Simulation summary

a pseudomorphic Ir overlayer on V(110) (2-layer film) was studied in r2SCAN+rVV10 (remark: the slab's magnetism may be an artefact), where its work function equals 5.72 eV, its shortest distance from the first layer to substrate V equals 2.53 Å, its Bader charge per atom of the first layer equals -0.42 e, its magnitude of the top layer's Hirshfeld spin moment per atom equals 0.00 μB and its top layer's d-band centre relative to the Fermi level equals -2.28 eV.
the aqueous cleavage of the P-O bond of PO(OH)2-OPO(OH)2 (a cluster model of phosphosilicate glass) by HF with H3O⁺ (reactants plus 3 explicit H2O, preformed etchant complex conc. 1 M, associative mechanism) was studied in ωB97M-V/SMD//B3LYP-D4 (remark: this method missed its lab check), where its gas-phase electronic part of the Gibbs energy barrier at 25 °C equals 79.6 kJ/mol, its continuum solvation part of the Gibbs energy barrier at 25 °C equals 1.5 kJ/mol, its zero-point part of the Gibbs energy barrier at 25 °C equals -6.0 kJ/mol, its thermal enthalpy part of the Gibbs energy barrier at 25 °C equals -1.6 kJ/mol and its entropic (-TΔS) part of the Gibbs energy barrier at 25 °C equals 3.7 kJ/mol.
Within dielectric-dependent range-separated hybrid r2SCAN, antimony atom replacing gallium in a free-standing GaTe monolayer (remark: the defect holds the carrier little better than the perfect sheet does; such values missed their lab check) is found to have a transition level above valence band (+2/+1) of 0.25 eV, a transition level below conduction band (+2/+1) of 2.58 eV and a transition level relative to the vacuum level (+2/+1) of -5.83 eV.
polar orthorhombic (Pca21) Hf0.5Zr0.5O2 with Nb on 6.25% of the cation sites and N on 3.12% of the anion sites (stress-free, one quasi-random Hf15Zr15Nb2O62N2 cell, single domain, axis 1 the long one and 3 along the polarization as counted from fluorite) was studied in r2SCAN (remark: not checked against measurements), where its piezoelectric constant d33 equals -1.4 pm/V, its piezoelectric constant d31 equals -5.3 pm/V, its piezoelectric constant d32 equals -2.6 pm/V, its piezoelectric constant d15 equals -4.8 pm/V, its piezoelectric constant d24 equals 8.7 pm/V and its piezoelectric constant d33,f of a clamped film (along c) equals -3.57 pm/V.
Within G0W0@r2SCAN + r2SCAN relaxation energies, a vanadium substitutional on Sn in rutile SnO$_2$ (remark: less sure for a partly filled d or f shell; the host's gap may be too narrow; not converged with the cell's size; not checked against measurements) is found to have a transition level above valence band (+1/0) of 1.61 eV.
Within PBEsol ΔSCF on r2SCAN+rVV10 geometries, a Cl atom (in Cl3Si; bonded to Si, and to Al of the surface) of reacted SiCl4 (split into Cl3Si (on Al) and Cl (on Al)) on bare Al(111) (coverage 0.91 per nm²) (remark: its lab check passed, but had no case like this; other products may be lower) is found to have a core-level Cl 2p3/2 binding energy (from the Fermi level, calibrated to one measured line) of 199.41 eV.
An ordered monolayer of the amine C8H19N (R-NH2 → RNH2*, R = octyl) on alpha-phase Al$_2$O$_3$ with a clean exposed (0001) plane (3.41 molecules/nm², 2 per cell) was studied in optB88-vdW on rev-vdW-DF2 geometries (remark: not checked against measurements), where its reaction energy per molecule (from the uncoated surface and the gas, negative if favourable) equals -2.58 eV.
Within PBEsol, the band of the antisymmetric Si-N stretch of NH bonded to two Si (mixed with the bend of NH bonded to two Si; motion of the slab's own bonds; 9 modes per cell) on β-Si3N4(0001) with 6.0 Cl and 6.0 NH per nm² (1.5 nm² per periodic cell) (remark: not checked against measurements; rough, from few k-points) is found to have an infrared intensity (per cell, summed over both in-plane directions) of 2900 km/mol.
Within r2SCAN+rVV10, the reaction aniline → NHPh* + H* (by N-H scission) on hydroxylated hexagonal La2O3(0001), with 10.0 OH per nm² (1.20 nm² cell) (remark: the slab has a lower form; the surface has many forms, and lower ones may exist) is found to have a H-O distance at the transition state (a bond that the reaction forms) of 1.12 Å, a N-La distance at the transition state (a bond that the reaction forms) of 2.87 Å, a N-H distance at the transition state (a bond that the reaction breaks) of 1.43 Å and a lower bound on the transition state's imaginary frequency of 133 cm-1.
Within PBEsol + Boltzmann transport with electron-phonon scattering, D022 HfGa$_3$ (remark: the same calculation in r2SCAN missed its lab check) is found to have a phonon-limited resistivity at 295 K (along a) of 10.8 μΩ cm, a phonon-limited resistivity at 295 K (along c) of 12.0 μΩ cm, a phonon-limited resistivity at 295 K (from the conductivity's mean over directions) of 11.2 μΩ cm and an electron mean free path at 295 K, as ρλ over the phonon-limited resistivity of 13.3 nm.
Mo((CH$_3$)$_3$CNH)(NH)* → Mo(NH)* + (CH$_3$)$_3$CNH* on the Mo/N-terminated β-Mo$_2$N(001) surface was studied in r2SCAN+rVV10//rev-vdW-DF2 (remark: this method puts whole depositions too far uphill; the program warned about an electronic state), where its reaction energy (each species adsorbed separately) equals 1.11 eV.
Within harmonic transition-state theory on RPBE//rev-vdW-DF2, MoO$_2$Br$_2$* → MoO$_2$Br* + Br* on Mo(110) precovered with 10.7 H/nm² (slab cell with a surface area of 1.12 nm²) (remark: it may split as it lands; the layer rearranges into a higher form than its reference, and a lower one may exist; may be too fast, as any rise to the separated fragments isn't counted) is found to have a log10 of the forward rate constant in s⁻¹ (200 °C) of 11.2, a log10 of the forward rate constant in s⁻¹ (300 °C) of 11.5 and a log10 of the forward rate constant in s⁻¹ (400 °C) of 11.7.
Within rev-vdW-DF2//r2SCAN+rVV10, the etch reaction 1/2 In2O3(s) + 3 HCl(g) + PEt3(g) → InCl3(PEt3)(g) + 1.5 H2O(g) of bulk In$_2$O$_3$ crystal in Ia-3 (remark: only r2SCAN+rVV10 has a lab check's verdict; the last uptake includes an O atom's return to its site) is found to have an overall reaction energy per atom removed of -1.90 eV.
Within PBEsol, the Σ3 (111)[1-10] symmetric tilt grain boundary in fluorite CoSi2 (remark: not checked against measurements; may include another fault beside the boundary; a lower structure may exist) is found to have a grain boundary energy of 0.805 J/m².
the second transition state in the aqueous cleavage of the Si-O bond of Si(OH)3-OH by H2SO4 (3 further explicit waters, etchant at 1 mol/L, its parts already together, associative path; at this point: Si-O breaks) was studied in B3LYP-D4/C-PCM, where its Si-O distance (bond to the leaving group) equals 2.422 Å and its magnitude of the imaginary frequency equals 111 cm-1.
the binding of C$_3$H$_{10}$N$_2$ to [Ga(H$_2$O)$_6$]³⁺ in water to give [Ga(C$_3$H$_{10}$N$_2$)(H$_2$O)$_4$]³⁺ and 2 H$_2$O (ligand, in any protonation state: 1,3-diaminopropane) was studied in ωB97M-V/SMD//B3LYP-D4 with 12 explicit outer waters plus a DLPNO-CCSD(T) correction found without them (remark: the same calculation in ωB97M-V/SMD missed its lab check; the method's mean absolute error on like measurements is 2.3 log units), where its log10 of the binding constant at 25 °C equals 11.6.
Ca on C's site in C in Fd-3m (charge -2, no free-carrier scattering) was studied in PBEsol (partly with r2SCAN force constants) + T-matrix and Boltzmann transport (remark: the same calculation in r2SCAN missed its lab check on dopants that give free carriers; rough, as it's largely extrapolated to long waves; from a small supercell, whose images affect the defect strongly), where its lattice thermal conductivity at 300 K (1e21 defects/cm³) equals 98.1 W/(m K).
the gas-phase reaction FeCp2 + HF → FeCpF + CpH was studied in transition-state theory on ωB97M-V//PBE0-D3(BJ) (remark: not checked against measurements; unsure, as CCSD(T) disagrees; spin-contaminated; the products need a change of spin; the barrier from the reactants' complex may be much higher), where its log10 of the rate per molecule in s⁻¹ under 100 Pa of the co-reactant (200 °C) equals -12.9, its log10 of the rate per molecule in s⁻¹ under 100 Pa of the co-reactant (300 °C) equals -9.8 and its log10 of the rate per molecule in s⁻¹ under 100 Pa of the co-reactant (400 °C) equals -7.6.
A Ga atom (bonded to 4 O; to 5 O without the defect; 2.10 Å from the defect) at an O vacancy (charge 0; the missing O was bonded to 2 Ga and 1 Zn; nearest metals Ga at 1.4 Å, Zn at 1.4 Å, Ga at 2.1 Å, Zn at 3.5 Å and Zn at 3.6 Å) in a-InGaZnO$_4$ model prepared by cooling at 3 K/ps was studied in r2SCAN (remark: such values missed their lab check; a learned potential made the glass), where its quadrupole coupling C_Q of ⁷¹Ga equals -24.5 MHz and its field-gradient asymmetry η equals 0.40.
Within HSE06 + transition-state theory with r2SCAN prefactors, H interstitial in 1:1:4 (In:Ga:Zn) amorphous In-Ga-Zn oxide (156-atom supercell, sample 5) (remark: a learned potential made the glass; the activation energy is too high, to judge by measurements) is found to have an activation energy of the defect's diffusivity (charge +1, 100 to 400 °C) of 1.36 eV and a log10 of the diffusivity's Arrhenius prefactor in cm²/s (charge +1, 100 to 400 °C) of -0.4.
Within r2SCAN+rVV10, a shorted capacitor of polar (Pca21) ZrO2 (001) between C-ended TaC(111) electrodes (8 cation planes thick, rock-salt TaC strained to fit the film, abrupt single-domain model, polarization counted from cubic fluorite, at the interface that the polarization points away from) (remark: not checked against measurements; an electrode reconstructed) is found to have an areal density of contacts from the film's Zr to the electrode's C of 7.5 per nm², a shortest length of contacts from the film's Zr to the electrode's C of 2.18 Å, a mean length of contacts from the film's Zr to the electrode's C of 2.42 Å, an areal density of contacts from the film's Zr to the electrode's Ta of 15.0 per nm², a shortest length of contacts from the film's Zr to the electrode's Ta of 3.39 Å and a mean length of contacts from the film's Zr to the electrode's Ta of 3.84 Å.
gaseous ZrS2 (name: zirconium disulfide) was studied in ωB97M-V//ωB97X-D3(BJ), where its S 3p share of the orbital emptied by vertical ionization equals 95 % and its root-mean-square radius of the orbital emptied by vertical ionization equals 2.2 Å.
Within ωB97M-V/SMD//B3LYP-D4 with no outer waters, the reaction [Ba(H$_2$O)$_9$]²⁺ + Cl⁻ ⇌ [BaCl(H$_2$O)$_7$]⁺ + 2 H$_2$O in aqueous solution (remark: this method missed its lab check; the method's mean absolute error on like measurements is 8.1 log units) is found to have a log10 of the binding constant at 25 °C of 4.1 and a standard Gibbs energy of reaction at 25 °C of -23.6 kJ/mol.
rock-salt-structured MgO with Mg-site Be substitution (2 in 16 f.u.) (one quasi-random cell, (111) film at 0% biaxial strain, space group Cm) was studied in DD-PBE0 on r2SCAN+rVV10 geometries (remark: not checked against measurements), where its calculated band gap equals 7.84 eV.
Within r2SCAN+rVV10, the ligand transfer F* + Al(CH3)3 → CH3* + AlF(CH3)2, which hands CH3 to a top Li atom (originally bonded to 5 F) on LiF(100) (1.18 nm² slab cell) (remark: the ligand ends on another atom) is found to have a zero-point correction to the reaction energy (from the separated reactants to the separated products) of -0.02 eV.
Ge-substituted wurtzite Al$_{0.67}$Sc$_{0.33}$N (cation-site fraction 6.25%) with compensating cation vacancies (cation-site fraction 2.08%) (fully relaxed, one Al$_{28}$Sc$_{16}$Ge$_3$N$_{48}$ SQS, uniform switching through the layered hexagonal (P6_3/mmc) structure) was studied in r2SCAN+rVV10, where its mean travel of the anions relative to the cations equals 1.036 Å and its effective charge of an anion over its travel equals -3.03 e.
Within rev-vdW-DF2, one Sb atom filling a single Sc vacancy 2.6 Å beneath the Al/Sc-terminated (111) facet of Al$_3$Sc (structural relaxation displaces antimony from the site) (remark: this method missed its lab check on pure metals) is found to have a substitution energy (Sb taken from gaseous SbH3 minus 3/2 H2, Sc returned to solid Sc) of 1.11 eV and a segregation energy (from the like site 4.9 Å deep, negative if this site is favored) of -1.15 eV.
Within LC-ωPBE-D3(BJ)/SMD//B3LYP-D4, aqueous Si-O scission with HF as the etching species (Si(OSiH$_3$)F$_2$-OSiH$_3$ cluster for SiO$_2$) (associative pathway, 2 additional explicit waters, etchant concentration 1 mol/L) (remark: this method missed its lab check; the change with temperature is unreliable; rough, as its top isn't a saddle) is found to have a log10 of the Eyring rate per bond in s⁻¹ (80 °C, 1 mol/L of etchant) of 4.2.
Within rev-vdW-DF2//r2SCAN+rVV10, the reaction H(g) + Cl* → HCl(g) (abstraction by a radical) at a surface Si atom on biaxially strained Cl-covered Si(001)-(2×1), ε = −3.0% (in-plane supercell area 2.22 nm²) (remark: r2SCAN+rVV10 missed its lab check on barriers) is found to have an activation barrier (from the adsorbed state) of 0.13 eV, a transition-state energy (relative to the separated reactants) of 0.07 eV, a reverse barrier (from the adsorbed products) of 0.81 eV and an overall barrier (largest rise from any state to a later one, desorption included) of 0.22 eV.
Within HSE06 on r2SCAN+rVV10 geometries, h-BN-like AlN with 8.33% La substitution on the cation sublattice, layers constrained to be planar (in-plane lattice fixed to that of wurtzite (0001) at +1% biaxial strain, one Al$_{44}$La$_4$N$_{48}$ special quasirandom structure) (remark: not checked against measurements) is found to have a highest filled level relative to the wurtzite film's (aligned at the anions) of 0.77 eV and a lowest empty level relative to the wurtzite film's (aligned at the anions) of 0.16 eV.
electron-impact ion-pair formation from gas-phase RhOI giving RhI⁺ and O⁻ was studied in B2GP-PLYP-D3(BJ)//ωB97X-D3(BJ) (remark: not checked against measurements; includes a large, rough spin-orbit shift; a ground state's spin is unsure), where its thermochemical threshold energy at 0 K equals 10.95 eV.
Within r2SCAN, F-43m InP with [Ge_P] = 1.2×10²¹ cm⁻³ (6.25% of P sites) (ordered neutral dopants, lattice constants fixed at pristine r2SCAN+rVV10 values) (remark: not checked against measurements) is found to have a mean linear lattice strain if the cell were freed of 0.240 %, a linear lattice strain per dopant density of 1.95 Å³ and a calculated change in the band gap from the dopants' lattice strain alone of -0.042 eV.